F₆SiZn (R3̄) by DFT (r2SCAN) => reaction energy for hydrolysis to HF 0.37 eV per H₂O